Crystal	Case	Method	Remark	IR band intensity per simulation cell (electric field along the surface normal) [km/mol]
Q³ α-cristobalite SiO2(101) surface (4.9 SiOH nm⁻²)	band of the torsion of OH bonded to Si (mixed with the Hf-C stretch of CH3 bonded to Hf; one mode per cell) at the reacting site after the step O-H* + HfCp2Me2 → O-Hf(C5H5)2Me* + CH4, 1.6 nm² cell	r2SCAN+rVV10	not checked against measurements; the product may have lower forms	15